gaseous CoCl2(NH3)
functional: ωB97M(2)//PBE0-D3(BJ)
quartet → BS doublet spin-state energy ΔE: 58.7 kJ mol⁻¹

gaseous CoO
functional: ωB97M-V//PBE0-D3(BJ)
energy of the broken-symmetry doublet relative to the quartet: 66.6 kJ/mol

gaseous ZrCl
functional: r2SCAN-D4//PBE0-D3(BJ)
remark: spin-orbit coupling is treated only roughly; a ground state's spin is unsure
quartet → BS doublet spin-state energy ΔE: 21.0 kJ mol⁻¹

gaseous TaCl2
functional: ωB97M-V//PBE0-D3(BJ)
remark: a ground state's spin is unsure
quartet → BS doublet spin-state energy ΔE: 0.9 kJ mol⁻¹

gaseous Co(mmp)2, mmp: 1-methoxy-2-methyl-2-propoxo
functional: ωB97M-V//PBE0-D3(BJ)
remark: a ground state's spin is unsure
quartet → BS doublet spin-state energy ΔE: 19.4 kJ mol⁻¹

gaseous MoBr3
functional: ωB97M(2)//PBE0-D3(BJ)
quartet → BS doublet spin-state energy ΔE: 66.6 kJ mol⁻¹

gaseous RuBr
functional: ωB97M(2)//PBE0-D3(BJ)
remark: spin-orbit coupling is treated only roughly
quartet → BS doublet spin-state energy ΔE: 66.0 kJ mol⁻¹

gaseous MoOBr
functional: r2SCAN-D4//PBE0-D3(BJ)
energy of the broken-symmetry doublet relative to the quartet: 44.1 kJ/mol